Calculated properties

DD-PBE0 on HSE06 geometries run on anatase (TiO2), Sc_{Ti} center, charge 0, spin 1/2, about C2v symmetry, nucleus: Sc with 6 O at 2.03 to 2.24 Å, part of the defect, 2.24 Å from the atom with the most spin (remark: not checked against measurements; a lower, rearranged state exists) finished: e²qQ/h of ⁴⁵Sc = -12.6 MHz
DD-PBE0 on HSE06 geometries run on 4H-SiC, Sc_{Si}–Al_{Si} center, 4H polytype, charge -1, spin 1/2, on the hexagonal site of Si and the quasi-cubic site of Si, about Cs symmetry, nucleus: Sc with 4 C at 2.09 to 2.17 Å, part of the defect, 2.14 Å from the atom with the most spin (remark: not checked against measurements; the sign means little, as η is near 1) finished: e²qQ/h of ⁴⁵Sc = 13.2 MHz